First-principles data

With SevenNet-l3i5 (machine-learned potential), we obtain for the (111) surface of γ′-Ni3Al in Pm-3m (8.1 Å film) a surface energy σ of 1.95 J/m².

Calculations on the (100) surface of InAl3As4 in I4/mmm (8.1 Å film) with MACE-MPA-0 (machine-learned potential) yield a surface energy σ of 0.31 J/m².

With r2SCAN, we obtain for MoCr₂Ge₆(001) in C222, No. 21 (20.0-Å-thick slab) (remark: doubtful) a surface energy σ of 1.24 J/m².

With Stillinger-Weber (force field), we obtain for 2H-ZnS(101̄0) (6.6-Å-thick slab) a surface energy σ of 1.03 J/m².

With PET-OMat-S (machine-learned potential), we obtain for the (111) surface plane of awaruite (Ni₃Fe) (8.1-Å-thick slab) a surface energy σ of 2.09 J/m².

Calculations on Fe₃Pd(010) in Cmmm, No. 65 (8.4-Å-thick slab) with PBE yield a surface energy σ of 1.67 J/m².

Calculations on ordered In₀.₇₅Ga₀.₂₅Te₀.₅Se₀.₅(100) in C2, No. 5 (12.2-Å-thick slab) with PBEsol yield a surface energy σ of 0.17 J/m².

With PET-OMat-S (machine-learned potential), we obtain for the (10-10) surface of alpha-Ti in P63/mmc (7.6 Å film) a surface energy σ of 1.79 J/m². Experimentally, Ti (P63/mmc) has a mean surface energy of 1.7 J/m².

Calculations on wurtzite ZnTe(101̄0) (7.5-Å-thick slab) with PW91 (remark: doubtful: it includes the strain energy of another functional's geometry) yield a surface energy σ of 0.21 J/m². As measured, ZnTe (F-43m) has a surface energy of 0.56 J/m² ((110) face, fracture energy, fracture experiments).

With PET-MAD-S 1.6 (machine-learned potential), we obtain for fluorite-type PtGa₂(110) in Fm3̄m, No. 225 (6.3-Å-thick slab) a surface energy σ of 1.11 J/m².

Calculations on Zr₃CN₂(010) in Immm, No. 71 (4.6-Å-thick slab) with PBE yield a surface energy σ of 1.54 J/m².

Calculations on ZnSiN₂(112̄0) in R3m, No. 160 (9.2-Å-thick slab) with PET-MAD-S 1.6+D3(BJ) (machine-learned potential) yield a surface energy σ of 1.46 J/m².

With BLYP, we obtain for Ta₂O₅(010) in Cmmm, No. 65 (6.5-Å-thick slab) (remark: doubtful: it includes the strain energy of another functional's geometry) a surface energy σ of 0.46 J/m².

Calculations on ordered MgSn₀.₅Si₀.₅N₂(100) in I4̄, No. 82 (7.1-Å-thick slab) with PBEsol yield a surface energy σ of 2.98 J/m².

Calculations on the (11-20) surface of ZrTaCN in R3m (6.4 Å film) with PBE yield a surface energy σ of 2.81 J/m².

Calculations on rutile-type MoO₂(001) (4.0-Å-thick slab) with PET-OMAD-S (machine-learned potential) yield a surface energy σ of 1.74 J/m².

Calculations on WGeSi(110) in I4mm, No. 107 (4.6-Å-thick slab) with PET-MAD-S 1.6 (machine-learned potential) yield a surface energy σ of 1.91 J/m².

With PBE, we obtain for HfSe₂(001) in P2₁/c, No. 14 (6.5-Å-thick slab) (remark: doubtful: it includes the strain energy of another functional's geometry) a surface energy σ of 0.31 J/m².

Calculations on ordered Rb₀.₅K₀.₅CuO₂(010) in Amm2, No. 38 (9.4-Å-thick slab) with MACE-MPA-0+D3(BJ) (machine-learned potential) yield a surface energy σ of 0.39 J/m².

Calculations on Mg₃SSeTe(112̄0) in P3m1, No. 156 (4.3-Å-thick slab) with PBEsol (remark: doubtful: it includes the strain energy of another functional's geometry) yield a surface energy σ of 0.43 J/m².

Calculations on the (100) surface of TiAl2 in Cmmm (9.8 Å film) with PET-MAD-S 1.6 (machine-learned potential) yield a surface energy σ of 1.89 J/m².

With PBEsol, we obtain for LiSbTe₂(100) in P4̄2₁m, No. 113 (11.0-Å-thick slab) (remark: doubtful: the cell's symmetry or starting geometry may have kept it from a lower structure) a surface energy σ of 0.30 J/m².

With WC, we obtain for β-Li₅AlO₄(010) (6.4-Å-thick slab) (remark: doubtful: it includes the strain energy of another functional's geometry) a surface energy σ of 1.05 J/m².

Calculations on TaMoN₂(101̄0) in P3̄m1, No. 164 (4.9-Å-thick slab) with LDA yield a surface energy σ of 2.39 J/m².